Computed values

Compound & Symmetry & System & Method & Remark & Result \\
\hline
Si & Fd$\bar{3}$m, cubic & (110)[001] shear loading, all other σ$_{ij}$ = 0 & r²SCAN & - & separation of the neighboring silicon atoms pulled apart most when sheared to 0% strain 2.356 angstrom; separation of the neighboring silicon atoms pulled apart most when sheared to 1.4% strain 2.363 angstrom; separation of the neighboring silicon atoms pulled apart most when sheared to 3.5% strain 2.376 angstrom; separation of the neighboring silicon atoms pulled apart most when sheared to 7% strain 2.399 angstrom; separation of the neighboring silicon atoms pulled apart most when sheared to 10.5% strain 2.423 angstrom; separation of the neighboring silicon atoms pulled apart most when sheared to 14% strain 2.449 angstrom \\
CoSi$_2$ & Fm$\bar{3}$m, cubic & CaF2-type, tensile loading along [100] at a fixed hydrostatic tensile stress of 2 GPa, remaining stresses relaxed, σ and ε referenced to the hydrostatic state & r²SCAN & run without spin, though a magnetic state lies lower at the highest stress; past the first instability in r2SCAN & length of the most stretched Si–Si bond at 15% tensile strain 3.065 angstrom; length of the most stretched Si–Si bond at 17.5% tensile strain 3.132 angstrom; length of the most stretched Si–Si bond at 20% tensile strain 3.199 angstrom; length of the most stretched Si–Si bond at 22.5% tensile strain 3.265 angstrom; length of the most stretched Si–Si bond at 25% tensile strain 3.332 angstrom; length of the most stretched Si–Si bond at 27.5% tensile strain 3.399 angstrom \\